HSE06 predicts that an N vacancy in the interfacial region of pseudomorphic Al0.5Ga0.5N on GaN(0001) (4.2 Å inside GaN from its Ga-polar (0001) interface with Al0.5Ga0.5N (interface 1), bonded to 4 Ga) (remark: one site in one model; this method missed its lab check) has an isotropic Ga-69 hyperfine coupling constant of the atom with the largest spin density, charge state 0 of 802.3 MHz.